Q: What does r2SCAN meta-GGA give for YCu2As2O4Te2 in No. 12?
A: The bulk modulus K is 46 GPa.

Task: estimate the r2SCAN+rVV10 result for La5GaTe4 in No. 87.
Answer: bulk modulus K 57 GPa

Task: estimate the r2SCAN meta-GGA result for Zr8C3O2 in C2/m.
Answer: bulk modulus K 170 GPa

Task: estimate the r2SCAN+rVV10 result for ZrP2S8 in No. 118.
Answer: bulk modulus K 18 GPa

Task: estimate the r2SCAN meta-GGA result for α-zinc metaphosphate.
Answer: bulk modulus K 86 GPa

Task: estimate the r2SCAN meta-GGA result for YPd2GeSi in I4mm.
Answer: bulk modulus K 132 GPa

Task: estimate the r2SCAN+rVV10 result for InSbTe3 in No. 62.
Answer: bulk modulus K 18 GPa

Q: What does r2SCAN meta-GGA give for Ir2Zn in No. 8?
A: The bulk modulus K is 274 GPa.